First-principles data

crystal & symmetry & functional & result \\
\hline
beta-tin Si & - & PBEsol & D(E) averaged from about 0.4 eV below to about 0.4 eV above E$_{F}$ 0.381 states/eV per atom; Γ-point frequency of the computational cell's topmost phonon branch 357.9 cm⁻¹ \\
Mg2NiAgSb2 & P-4m2 & LDA & D(E) averaged from about 0.4 eV below to about 0.4 eV above E$_{F}$ 0.274 states/eV per atom \\